Computed values

compound & symmetry & case & functional & DOS within ~0.2 eV of E$_{F}$ [states/eV per atom] & spin polarization near the Fermi level [%] & maximum atom-resolved spin moment [μ_B] \\
\hline
Ni4Au & C2/m & on the lattice of Pt4Au & r2SCAN meta-GGA & 1.182 & -74.83 & 0.969 \\